Computed values

Formula	System	Theory	Remark	Result
monoclinic hafnium oxide	complex formed by substitutional Zr on the Hf site and substitutional Zr on the Hf site, total magnetic moment 0 μB for q = 0 and 1 μB for q = -1	DD-r2SCAN	from an extrapolated curve; such barriers missed their lab check, and real ones can be far lower	classical electron trapping barrier from configuration-coordinate potential energy curves, defect charge 0 before capture 0.01 eV; Marcus barrier for electron capture in charge state 0 0.02 eV
tetragonal germanium dioxide	substitutional N on the O site, total spin moment of 0 μB in the +5 charge state and 1 μB in the +4 charge state, with a metastable structure in the +4 charge state	r2SCAN	it has rearranged away from the named sites; the same atoms are lower as another defect; an unsure charge correction; such barriers missed their lab check, and real ones can be far lower	classical hole-capture energy barrier from the crossing of the configuration-coordinate curves, initial charge +4 0.00 eV
wurtzite aluminum nitride	complex formed by an Al vacancy and a N vacancy, total magnetic moment 1 μB for q = -1 and 0 μB for q = -2	HSE06	the carrier changes its orbital on the way; such barriers missed their lab check, and real ones can be far lower	classical electron trapping barrier from configuration-coordinate potential energy curves, defect charge -1 before capture 0.70 eV; Marcus barrier for electron capture in charge state -1 0.99 eV; Marcus hole-capture barrier, q = -2 0.55 eV